Simulation summary

Crystal; Symmetry; Case; observed; Method; Remark; Calculated band gap E_g [eV]
SnPb5S3Te3; Cm; -; -; M11; -; 5.55
GaZnMg4; -; (110)-oriented slab, film thickness ~12 Å; -; HSE06; -; 0.00
rhombohedral BiSn3LiTe5 (11-20); R3m; 4.4 Å thick film; -; PBEsol; -; 0.94
tetragonal Al2Se3; I4_1md; -; Al2Se3 (α): band gap 3.1 eV; PBEsol+D3(BJ); -; 2.50
monoclinic Au4Ba2SiGeS4Se4; P2; -; -; LDA; -; 0.20
trigonal Bi2ZrHf3P2; P3m1; -; -; HSEsol; -; 0.00
orthorhombic Ti3Se (010); Cmcm; 4.7 Å thick film; -; LDA; -; 0.00
monoclinic GaInAl4P4As2; Cm; -; -; HSE06; -; 2.18
perovskite CaCsH3; -; -; -; HSEsol; -; 4.08
monoclinic ordered GaTe0.625S0.375; Pm; -; -; N12; -; 0.67
orthorhombic RhTi2 (001); Cmcm; 10.9 Å thick film; bulk RhTi2 (phase not stated): band gap 0 eV (a metal, no gap); PBEsol; -; 0.00
tetragonal MgTe (100); P4_2/mnm; 3.9 Å thick film; bulk MgTe (phase not stated): band gap 3.49 eV; HSEsol; -; 3.52
orthorhombic FeVP; Pnma; -; -; HSE03; -; 0.00
trigonal InCd5Pd2; P3m1; -; -; r²SCAN; -; 0.00
CaAg2Sn2; Fmmm; -; -; HSE06; -; 0.00
tetragonal CdBeO2 (110); I-42d; 6.5 Å thick film; -; HSE03; -; 2.96
triclinic Pt2Nb2S4TeSe3; P1; -; -; GAM; -; 0.00
orthorhombic Ni2Pt4RuIrMo8; Imm2; -; -; optPBE-vdW; -; 0.00
trigonal PoSbBr; P3m1; -; -; HSE06+D3(BJ); -; 0.66
monoclinic In3Ga2P2Sb3; Cm; -; -; optPBE-vdW; -; 0.00
trigonal Ga2Pt2CaBa; P-3m1; -; -; HSE06; -; 0.00
monoclinic PdGeS2Se; C2/m; -; -; mBEEF; -; 1.54
tetragonal CoMo2Ti3; P4/mmm; -; -; PBEsol+DMFT; -; 0.00
CoPTe; Pmn21; (100) surface, 5.4 Å film; -; HSE06; doubtful; 0.50